Calculated properties

Within HSE06 hybrid DFT, TaRhNi₄ intermetallic in F-43m, #216 is found to have an energy of formation of -0.20 eV/atom.
Within r2SCAN meta-GGA, a (110)-oriented surface of Co₅Ga₄Al intermetallic in P4/mmm, #123 (t_film = 6.0 Å) is found to have a computed band gap of 0.00 eV.
scandium chromium hydride (Sc₂CrH₆) in Fm-3m, #225 was studied in r2SCAN+rVV10 (remark: doubtful), where its hole mass (harmonic mean over directions) equals 3.248 m_e.
A (110)-oriented surface of L21 GaNi₂Sc (t_film = 6.3 Å) was studied in HSE12s, where its computed band gap equals 0.00 eV.
platinum rhodium sulfide (PtRh₂S₄) in I4₁/amd, #141 was studied in HSE06 hybrid DFT, where its density of states within about 0.4 eV of the Fermi level equals 0.410 states/eV per atom.
Within r2SCAN+rVV10, tin hafnium fluoride (Sn₂HfF₈) in C2/m, #12 is found to have a hole mass (harmonic mean over directions) of 1.106 m_e.
Cd incorporated on the Pd sublattice (CdPd) (site 4 of 4) in Pt₂Pd₉Cu intermetallic in P4/mmm, #123 (doped with 5.56% cadmium) was studied in vdW-DF3-opt2, where its density of states within about 0.4 eV of the Fermi level equals 1.373 states/eV per atom.
GaAgTeSe in I2₁2₁2₁, #24 was studied in PET-MAD-S 1.6 (machine-learned potential), where its energy of formation equals -0.42 eV/atom.